Calculated properties

MgFe2PaO6 (R3) was studied in r2SCAN+U shifted to the HSE06 gap, where its zero-frequency electronic refractive index equals 2.14, its electronic contribution to the dielectric constant equals 4.60, its RI at 589 nm equals 2.24, its double refraction at long wavelengths equals 0.019, its birefringence at 589 nm equals 0.012 and its threshold energy for direct absorption of 1 per micrometer equals 3.09 eV.
the Cu-Ag compound CuAg2 (P4/nmm, No. 129) was studied in DFT-r2SCAN, where its reflectance (λ = 450 nm) equals 64 %, its reflectance (λ = 550 nm) equals 80 %, its reflectance (λ = 633 nm) equals 91 % and its reflectance (λ = 650 nm) equals 92 %.
Within r2SCAN+rVV10, CsReO2F4 (P-421m) is found to have an energy above the convex hull of 55 meV/atom, a cohesive energy of the solid of 4.70 eV per atom, a mass per unit volume of 3.96 g/cm³ and a formation enthalpy with spin-orbit coupling of -2.434 eV per atom.
Within DFT-r2SCAN, the Ni-Rh-Pt-Zn compound NiRhPtZn (I-4m2, No. 119) is found to have a ρλ along the worst axis of 10.5 ×10⁻¹⁶ Ω m² and a transport spin polarisation of 55 %.
Within r2SCAN+rVV10, the Ba-Pt-Cu compound Ba8Pt3Cu (R-3m, No. 166) is found to have an interband imaginary permittivity ε″ at 3 eV of 3.1 and an interband imaginary permittivity ε″ at 5 eV of 4.4.
zinc iron tin oxide (ZnFeSnO4) (Imma, No. 74) was studied in r2SCAN+U, where its electron DOS mass m_de equals 0.28 mₑ, its N_c at 300 K equals 3.7e+18 cm^-3, its gap to the next-higher conduction band in the same spin channel equals 2.55 eV, its hole mass equals 11 mₑ, its m_dh* equals 12 mₑ and its effective valence band density of states (300 K) equals 1.1e+21 cm^-3.
Within DFT-r2SCAN, Pd7Au3Zn2 (Fmmm) is found to have a ρλ along the worst axis of 13.0 ×10⁻¹⁶ Ω m².
Within DFT-r2SCAN, Sr4Ca3Rh2 (C2/m) (remark: metallic, and in good metals electrons carry most of the heat) is found to have a K/μ of 2.49, a speed of sound (longitudinal) of 3.12 km/s, a shear sound velocity of 1.60 km/s, a v_m of 1.79 km/s, a Debye temperature θ_D of 160 K and a glass limit of κ_lat of 0.32 W m⁻¹ K⁻¹.